First-principles data

Crystal; Symmetry; Case; Method; Remark; Calculated band gap [eV]
VSn2S5Se; Cm; sheet, 2 layers; HSE06+D3(BJ); doubtful; 0.59
CuV2F12; P-1; nanosheet, 2 layers thick; HSE06+D3(BJ); -; 3.58